DFT results

luzonite Ga3AlAs4 (P-43m), interstitial Cr, an ordered alloy
functional: DD-RSH-CAM
remark: a lower state may be missing; a less sure level; a charge may not be stable; this method missed its lab check on levels
zero-phonon line (ZPL) for electron capture at q = +2: 1.69 eV
reorganization energy for electron capture by the q = +2 defect: 0.27 eV
photoluminescence peak energy for radiative recombination of a conduction-band electron with the defect in charge state +2: 1.42 eV
300 K emission peak width (FWHM) for capture of a CBM electron by the +2 charge state: 0.29 eV

ordered In0.5Al0.5P (P-4m2, tetragonal), As at the Al position (As_Al)
functional: r2SCAN with HSE06 band edges
zero-phonon line (ZPL) for electron capture at q = +1: 1.23 eV
reorganization energy for electron capture by the q = +1 defect: 0.24 eV
average phonon energy for electron capture in charge state +1: 37 meV
Huang–Rhys factor S (lower bound, electron capture, q = +1): 6.4
classical NMP barrier (e⁻ capture, initial charge state +1): 1.03 eV
300 K emission peak width (FWHM) for capture of a CBM electron by the +1 charge state: 0.28 eV

Al4Sb3As (P-43m), interstitial Co, an ordered alloy
functional: DD-RSH-CAM
remark: a lower state may be missing; a less sure level; this method missed its lab check on levels
zero-phonon line (ZPL) for electron capture at q = +2: 1.11 eV
reorganization energy for electron capture by the q = +2 defect: 0.10 eV
average phonon energy for electron capture in charge state +2: 35 meV
Huang–Rhys factor S (lower bound, electron capture, q = +2): 3.0
classical NMP barrier (e⁻ capture, initial charge state +2): 2.47 eV
photoluminescence peak energy for radiative recombination of a conduction-band electron with the defect in charge state +2: 1.01 eV

Zn2SnO4 (P4122), interstitial Cu
functional: r2SCAN with HSE06 band edges
remark: a lower state may be missing
zero-phonon line for hole capture in charge state +1: 1.76 eV

ordered PbZr0.5Ti0.5O3 (R3m, rhombohedral), Ag at the Ti position (Ag_Ti)
functional: HSE06
remark: a charge may not be stable
zero-phonon line (ZPL) for electron capture at q = -2: 2.63 eV
reorganization energy for electron capture by the q = -2 defect: 1.52 eV
average phonon energy for electron capture in charge state -2: 55 meV
classical NMP barrier (e⁻ capture, initial charge state -2): 0.21 eV
photoluminescence peak energy for radiative recombination of a conduction-band electron with the defect in charge state -2: 1.12 eV
300 K emission peak width (FWHM) for capture of a CBM electron by the -2 charge state: 0.77 eV

CuAu-I Ga0.5Al0.5As, Pd at the Ga position (Pd_Ga), alloy with ordered site occupancies
functional: DD-RSH-CAM
zero-phonon line (ZPL) for electron capture at q = 0: 1.32 eV
reorganization energy for electron capture by the q = 0 defect: 0.13 eV
average phonon energy for electron capture in charge state 0: 30 meV
Huang–Rhys factor S (lower bound, electron capture, q = 0): 4.3
classical NMP barrier (e⁻ capture, initial charge state 0): 2.80 eV
photoluminescence peak energy for radiative recombination of a conduction-band electron with the defect in charge state 0: 1.20 eV

cubic gallium phosphide, Au at the Ga position (Au_Ga)
functional: HSE06
remark: may be too deep
zero-phonon line for hole capture in charge state -2: 1.14 eV
Franck–Condon shift for hole capture at charge -2: 0.15 eV
mean phonon energy of the q → q + 1 hole-capture transition with q = -2: 31 meV
lower bound on the HR factor for hole capture at charge -2: 4.9
classical hole capture barrier (q = -2): 1.59 eV
PL band maximum ħω_max for radiative capture of a VBM hole in charge state -2: 0.99 eV

ordered ZnSe0.25S0.75 (P-43m, cubic), Ta at the Zn position (Ta_Zn), alloy with ordered site occupancies
functional: DD-RSH-CAM
zero-phonon line (ZPL) for electron capture at q = +2: 2.28 eV
reorganization energy for electron capture by the q = +2 defect: 0.35 eV
average phonon energy for electron capture in charge state +2: 35 meV
Huang–Rhys factor S (lower bound, electron capture, q = +2): 9.9
classical NMP barrier (e⁻ capture, initial charge state +2): 2.66 eV
photoluminescence peak energy for radiative recombination of a conduction-band electron with the defect in charge state +2: 1.93 eV

zirconium silicate (I41/amd, tetragonal), Pd at the Zr position (Pd_Zr)
functional: HSE06
zero-phonon line (ZPL) for electron capture at q = -1: 3.62 eV
reorganization energy for electron capture by the q = -1 defect: 1.29 eV
average phonon energy for electron capture in charge state -1: 84 meV
Huang–Rhys factor S (lower bound, electron capture, q = -1): 15.3
classical NMP barrier (e⁻ capture, initial charge state -1): 1.06 eV
photoluminescence peak energy for radiative recombination of a conduction-band electron with the defect in charge state -1: 2.33 eV

rhombohedral LAO, Ru interstitial defect (Ru_i)
functional: DD-RSH-CAM
remark: a lower state may be missing; this method missed its lab check on levels
zero-phonon line (ZPL) for electron capture at q = +2: 3.62 eV
reorganization energy for electron capture by the q = +2 defect: 1.11 eV
average phonon energy for electron capture in charge state +2: 75 meV
Huang–Rhys factor S (lower bound, electron capture, q = +2): 14.8
classical NMP barrier (e⁻ capture, initial charge state +2): 1.41 eV
photoluminescence peak energy for radiative recombination of a conduction-band electron with the defect in charge state +2: 2.51 eV

quartz-type germania, Au interstitial defect (Au_i)
functional: r2SCAN with HSE06 band edges
remark: a lower state may be missing
zero-phonon line for hole capture in charge state -1: 4.02 eV
Franck–Condon shift for hole capture at charge -1: 1.21 eV
full width at half maximum of the emission band at room temperature for hole capture at charge -1: 0.66 eV

α-Si3N4 (P31c), C on Si's site, on the 6c site with 4 N neighbours at a mean 1.74 Å
functional: HSE06
zero-phonon line for hole capture in charge state -1: 4.44 eV
Franck–Condon shift for hole capture at charge -1: 1.28 eV
mean phonon energy of the q → q + 1 hole-capture transition with q = -1: 78 meV
lower bound on the HR factor for hole capture at charge -1: 16.3
classical hole capture barrier (q = -1): 1.96 eV
PL band maximum ħω_max for radiative capture of a VBM hole in charge state -1: 3.16 eV

ordered Mg0.5Zn0.5O (Pmc21, orthorhombic), Co at the Zn position (Co_Zn), alloy with ordered site occupancies
functional: r2SCAN with HSE06 band edges
remark: this method missed its lab check on levels
zero-phonon line (ZPL) for electron capture at q = +1: 2.00 eV
reorganization energy for electron capture by the q = +1 defect: 0.89 eV
average phonon energy for electron capture in charge state +1: 73 meV
Huang–Rhys factor S (lower bound, electron capture, q = +1): 12.2
classical NMP barrier (e⁻ capture, initial charge state +1): 0.35 eV
300 K emission peak width (FWHM) for capture of a CBM electron by the +1 charge state: 0.64 eV

cubic STO (Pm-3m, cubic), Re at the Ti position (Re_Ti)
functional: r2SCAN with HSE06 band edges
remark: a charge may not be stable
zero-phonon line for hole capture in charge state +2: 2.08 eV
Franck–Condon shift for hole capture at charge +2: 0.82 eV
mean phonon energy of the q → q + 1 hole-capture transition with q = +2: 84 meV
lower bound on the HR factor for hole capture at charge +2: 9.7
classical hole capture barrier (q = +2): 0.48 eV
full width at half maximum of the emission band at room temperature for hole capture at charge +2: 0.64 eV

sphalerite-type cadmium telluride, Ge at the Te position (Ge_Te)
functional: HSE06
zero-phonon line (ZPL) for electron capture at q = 0: 0.84 eV

ordered Ga0.5Al0.5Sb (P-4m2, tetragonal), Fe at the Ga position (Fe_Ga), alloy with ordered site occupancies
functional: r2SCAN+rVV10 with HSE06 band edges
remark: this method missed its lab check on levels
zero-phonon line (ZPL) for electron capture at q = 0: 0.57 eV
reorganization energy for electron capture by the q = 0 defect: 0.06 eV
300 K emission peak width (FWHM) for capture of a CBM electron by the 0 charge state: 0.13 eV

MgZn3Se4 (P-43m), Ta on Mg's site, an ordered alloy
functional: HSE06
zero-phonon line (ZPL) for electron capture at q = +2: 1.56 eV
reorganization energy for electron capture by the q = +2 defect: 0.32 eV
average phonon energy for electron capture in charge state +2: 24 meV
Huang–Rhys factor S (lower bound, electron capture, q = +2): 13.3
classical NMP barrier (e⁻ capture, initial charge state +2): 1.19 eV
photoluminescence peak energy for radiative recombination of a conduction-band electron with the defect in charge state +2: 1.24 eV

HfZrO4 (P-1), interstitial K, an ordered alloy
functional: DD-RSH-CAM
remark: a lower state may be missing; the carriers may be the host's own; this method missed its lab check on levels
zero-phonon line for hole capture in charge state 0: 5.54 eV
Franck–Condon shift for hole capture at charge 0: 0.82 eV
PL band maximum ħω_max for radiative capture of a VBM hole in charge state 0: 4.72 eV
full width at half maximum of the emission band at room temperature for hole capture at charge 0: 0.61 eV

ordered In0.25Al0.75P (P-43m, cubic), Cr interstitial defect (Cr_i), alloy with ordered site occupancies
functional: r2SCAN with HSE06 band edges
remark: a lower state may be missing
zero-phonon line (ZPL) for electron capture at q = +2: 2.06 eV
reorganization energy for electron capture by the q = +2 defect: 0.23 eV
300 K emission peak width (FWHM) for capture of a CBM electron by the +2 charge state: 0.28 eV

rutile magnesium fluoride, vanadium at the Mg position
functional: r2SCAN with HSE06 band edges
remark: this method missed its lab check on levels
zero-phonon line for hole capture in charge state 0: 4.96 eV
Franck–Condon shift for hole capture at charge 0: 1.72 eV
mean phonon energy of the q → q + 1 hole-capture transition with q = 0: 62 meV
lower bound on the HR factor for hole capture at charge 0: 27.7
classical hole capture barrier (q = 0): 1.54 eV
full width at half maximum of the emission band at room temperature for hole capture at charge 0: 0.84 eV

alpha-arsenic tritelluride, Nb at the As position (Nb_As), 4i Wyckoff site, 6 Te neighbours, mean distance 2.87 Å
functional: DD-RSH-CAM
remark: a charge may not be stable; this method missed its lab check on levels
zero-phonon line (ZPL) for electron capture at q = +2: 0.41 eV
reorganization energy for electron capture by the q = +2 defect: 0.20 eV
classical NMP barrier (e⁻ capture, initial charge state +2): 0.05 eV

ordered Mg0.75Cd0.25Te (P-43m, cubic), Cu at the Cd position (Cu_Cd), alloy with ordered site occupancies
functional: DD-RSH-CAM
remark: a charge may not be stable; this method missed its lab check on levels
zero-phonon line (ZPL) for electron capture at q = 0: 1.78 eV
reorganization energy for electron capture by the q = 0 defect: 0.23 eV
average phonon energy for electron capture in charge state 0: 28 meV
Huang–Rhys factor S (lower bound, electron capture, q = 0): 8.2
classical NMP barrier (e⁻ capture, initial charge state 0): 2.61 eV
photoluminescence peak energy for radiative recombination of a conduction-band electron with the defect in charge state 0: 1.55 eV

silicon carbodiimide nitride (Aea2, orthorhombic), Cd at the C position (Cd_C)
functional: HSE06
zero-phonon line (ZPL) for electron capture at q = +1: 4.20 eV
reorganization energy for electron capture by the q = +1 defect: 2.04 eV
photoluminescence peak energy for radiative recombination of a conduction-band electron with the defect in charge state +1: 2.15 eV
300 K emission peak width (FWHM) for capture of a CBM electron by the +1 charge state: 0.84 eV

zinc-blende ZnSe (F-43m), Pd on Zn's site
functional: DD-RSH-CAM
zero-phonon line for hole capture in charge state -1: 1.57 eV
Franck–Condon shift for hole capture at charge -1: 0.29 eV
mean phonon energy of the q → q + 1 hole-capture transition with q = -1: 21 meV
lower bound on the HR factor for hole capture at charge -1: 13.8
classical hole capture barrier (q = -1): 1.44 eV
PL band maximum ħω_max for radiative capture of a VBM hole in charge state -1: 1.28 eV

rhombohedral BTO, W at the Ti position (W_Ti)
functional: r2SCAN with HSE06 band edges + a polaron self-interaction correction
zero-phonon line for hole capture in charge state +1: 3.29 eV
Franck–Condon shift for hole capture at charge +1: 0.83 eV
mean phonon energy of the q → q + 1 hole-capture transition with q = +1: 77 meV
lower bound on the HR factor for hole capture at charge +1: 10.8
classical hole capture barrier (q = +1): 1.82 eV
full width at half maximum of the emission band at room temperature for hole capture at charge +1: 0.63 eV

3R-molybdenum disulphide, Sr at the Mo position (Sr_Mo)
functional: HSE06
zero-phonon line (ZPL) for electron capture at q = -1: 0.66 eV
reorganization energy for electron capture by the q = -1 defect: 0.05 eV
photoluminescence peak energy for radiative recombination of a conduction-band electron with the defect in charge state -1: 0.60 eV
300 K emission peak width (FWHM) for capture of a CBM electron by the -1 charge state: 0.13 eV

α-arsenic selenide, Ba at the As position (Ba_As), Wyckoff position 4e, coordinated by 3 Se at 2.42 Å on average
functional: r2SCAN+rVV10 with HSE06 band edges
remark: this method missed its lab check on levels
zero-phonon line (ZPL) for electron capture at q = 0: 1.44 eV
reorganization energy for electron capture by the q = 0 defect: 0.74 eV
average phonon energy for electron capture in charge state 0: 13 meV
Huang–Rhys factor S (lower bound, electron capture, q = 0): 57.4
classical NMP barrier (e⁻ capture, initial charge state 0): 0.16 eV
300 K emission peak width (FWHM) for capture of a CBM electron by the 0 charge state: 0.47 eV

zinc-blende aluminum phosphide, Au at the Al position (Au_Al)
functional: HSE06
zero-phonon line (ZPL) for electron capture at q = 0: 1.29 eV
reorganization energy for electron capture by the q = 0 defect: 0.22 eV
average phonon energy for electron capture in charge state 0: 40 meV
Huang–Rhys factor S (lower bound, electron capture, q = 0): 5.6
classical NMP barrier (e⁻ capture, initial charge state 0): 1.28 eV
photoluminescence peak energy for radiative recombination of a conduction-band electron with the defect in charge state 0: 1.07 eV

wurtzite beryllium oxide (P63mc, hexagonal), C interstitial defect (C_i)
functional: HSE06
remark: a lower state may be missing; this method missed its lab check on levels
zero-phonon line for hole capture in charge state -1: 5.54 eV
Franck–Condon shift for hole capture at charge -1: 1.74 eV
mean phonon energy of the q → q + 1 hole-capture transition with q = -1: 111 meV
lower bound on the HR factor for hole capture at charge -1: 15.8
classical hole capture barrier (q = -1): 2.06 eV
PL band maximum ħω_max for radiative capture of a VBM hole in charge state -1: 3.79 eV

hafnia (Pca21, orthorhombic), C at the O position (C_O), at the 4a Wyckoff position with 4 Hf + 3 O neighbours, average distance 2.33 Å
functional: DD-RSH-CAM
zero-phonon line for hole capture in charge state +3: 3.60 eV
Franck–Condon shift for hole capture at charge +3: 2.12 eV
mean phonon energy of the q → q + 1 hole-capture transition with q = +3: 89 meV
classical hole capture barrier (q = +3): 0.26 eV
PL band maximum ħω_max for radiative capture of a VBM hole in charge state +3: 1.49 eV
full width at half maximum of the emission band at room temperature for hole capture at charge +3: 1.06 eV

YAG (Y3Al5O12) (Ia-3d), interstitial Cr
functional: HSE06
remark: a lower state may be missing; this method missed its lab check on levels
zero-phonon line for hole capture in charge state +2: 3.19 eV
Franck–Condon shift for hole capture at charge +2: 1.73 eV
mean phonon energy of the q → q + 1 hole-capture transition with q = +2: 64 meV
lower bound on the HR factor for hole capture at charge +2: 26.9
classical hole capture barrier (q = +2): 0.31 eV
PL band maximum ħω_max for radiative capture of a VBM hole in charge state +2: 1.46 eV

ordered GeSe0.25S0.75 (P-1, triclinic), Zr at the Ge position (Zr_Ge), ordered alloy, 2i site coordinated by 2 S and 1 Se, mean distance 2.48 Å
functional: r2SCAN+rVV10 with HSE06 band edges
zero-phonon line (ZPL) for electron capture at q = +2: 0.98 eV
reorganization energy for electron capture by the q = +2 defect: 0.22 eV
average phonon energy for electron capture in charge state +2: 20 meV
Huang–Rhys factor S (lower bound, electron capture, q = +2): 10.8
classical NMP barrier (e⁻ capture, initial charge state +2): 0.67 eV
300 K emission peak width (FWHM) for capture of a CBM electron by the +2 charge state: 0.26 eV